First-principles data

Crystal, Space group, Theory, Remark, Site magnetic moment (max.) [μB], Saturation magnetization [T], Energetic preference for ferromagnetism over the lowest-lying alternative ordering [meV per magnetic atom]
MgIn14TcO24, P1, r²SCAN, the magnetic order is undecided, 1.76, 0.07, 0.0
Gd3CeO6, "Ia-3, cubic", r²SCAN, the magnetic order is undecided, 6.86, 0.07, -2
Gd3LuMgSi3O13, P63, HSE06, the magnetic order is undecided, 6.85, 0.32, 0.0
TaInMn2O6, "R3, rhombohedral", r2SCAN+U, -, 4.24, 0.00, -12.8